formula, system, method, remark, nuclear quadrupole coupling constant C_Q of ¹⁷O [MHz]
amorphous InGaZnO4, "O atom (bonded to 2 In and 1 Ga at 1.84 to 2.20 Å), defect-free, quenched sample 5", HSE06 on r2SCAN geometries, such values missed their lab check; a learned potential made the glass, 4.46